DFT results

1. single adsorbed C atom on Si-terminated PtSi(011), cell axes ordered b < a < c: optB88-vdW//rev-vdW-DF2 (remark: the same calculation in rev-vdW-DF2 missed its lab check) E_form using CH4 gas and H2 gas as references 3.41 eV
2. amorphous multicomponent oxide with In, Ga and Zn cations in a mole ratio of 3:1:1, O atom (bonded to 3 Ga; 2.85 Å from the defect) at an O vacancy holding one H (charge +1; as H on metal; the missing O was bonded to 2 In and 2 Zn; nearest metals Zn at 1.8 Å, In at 2.2 Å, Zn at 2.6 Å, In at 3.1 Å and Ga at 3.1 Å): LAK on r²SCAN geometries (remark: such values missed their lab check; a learned potential made the glass) oxygen-17 quadrupolar coupling C_Q 5.63 MHz
3. clean (0001) surface of ruthenium in comparison with amorphous HfO2 bearing 6.7 OH per square nanometer, initial uptake of bis(ethylcyclopentadienyl)ruthenium after the inhibitor 3-hexyne (100 Pa; a full layer wherever it stays), precursor supplied at 10 Pa: transition-state theory on optB88-vdW//r²SCAN+rVV10 (no better than guessing on published processes) (remark: r2SCAN+rVV10 missed its lab check on sticking probabilities; first steps on ideal surfaces, not a film's selectivity; one patch of a glass that a learned potential made; the limits are for a further step that takes 1 s or no time; this approach missed its lab check on selectivity; uptake on Ru(0001) is rough) lower limit of log_10[R_uptake(Ru(0001))/R_uptake(HfO2)] at 150 °C -17.2, lower limit of log_10[R_uptake(Ru(0001))/R_uptake(HfO2)] at 250 °C -15.0, upper limit of log10 of the uptake rate on Ru(0001) over that on HfO2 at 150 °C -4.3, upper limit of log10 of the uptake rate on Ru(0001) over that on HfO2 at 250 °C -4.3
4. (111) surface of silicon with one H atop every top-layer Si atom, etch step (*Si)SiF3 + HCl(g) → *SiH + SiClF3(g) (HCl breaking the last Si-Si back bond; once the site has reacted with 2 HF), simulation cell with a 1.15 nm² cross-section parallel to the surface: RPBE//r²SCAN+rVV10 (remark: not checked against measurements) initial-state adsorption energy E_ads (negative values indicate binding) 0.00 eV, most favorable ΔEr among the sites examined, with reactants and products both at infinite separation -1.52 eV
5. polycrystalline θ-CuAl2 interconnect line with no liner, trench twice as deep as wide, 295 K, diffuse (p = 0) walls, grain length equal to conductor width: r²SCAN + a Boltzmann-Landauer line model (remark: not checked against measurements; some of the line model's inputs missed their lab checks) resistivity from phonon scattering 5.43 μΩ cm, resistivity added by wall scattering (10 nm wide trench) 5.84 μΩ cm, resistivity added by wall scattering (20 nm wide trench) 2.85 μΩ cm
6. CNH* → CN* + H* on Ru(10-15): RPBE//rev-vdW-DF2 intrinsic activation energy of the surface step, from the adsorbed reactant 1.14 eV
7. attack of HF(aq) that breaks the Si–N bond of Si(NH2)(OH)2-N(SiH3)2 (a cluster representing silicon nitride), 3 extra explicit H2O, [etchant] = 1 M, associative alternative to the lowest pathway found: PBE0-D3(BJ)/SMD//B3LYP-D4 (remark: this method missed its lab check; ωB97M-V's Si-N barriers are far below those from measured etch rates) Gibbs free energy of activation ΔG‡ at 25 °C for the greatest climb from the reactants or any previously reached minimum 69.9 kJ mol⁻¹
8. aqueous Ge-Si scission with F⁻ as the etching species (Ge(OH)2F-SiH3 cluster for SiGe), 3 additional explicit H₂O, etchant at 1 mol L⁻¹, associative reaction path: ωB97M-V/SMD//B3LYP-D4 (remark: this method missed its lab check; B3LYP-D4 and ωB97M-V disagree, so the saddle may be misplaced; ωB97M-V's barriers for Ge and SiGe are far above those from measured etch rates) ΔG‡ component at 25 °C from the electronic energy in vacuum -48.0 kJ mol⁻¹, continuum solvation correction ΔΔG_solv to the free-energy barrier at 25 °C 135.9 kJ mol⁻¹, ZPE correction to the activation free energy at 25 °C 7.4 kJ mol⁻¹, thermal enthalpy term in the activation free energy at 25 °C -4.5 kJ mol⁻¹, entropic contribution (−TΔS‡) to the Gibbs free energy of activation at 25 °C 64.8 kJ mol⁻¹